When substitutional Bi on the Ta site in trigonal TaSi2 (space group P3112) (1 in 9) is calculated with PBEsol, the density of states within about 0.4 eV of the Fermi energy is 0.321 states/eV per atom.

We ran HSE06 on cubic Cs2PoAt6 (space group Fm-3m) and found that its computed minimum vertical band gap is 1.936 eV.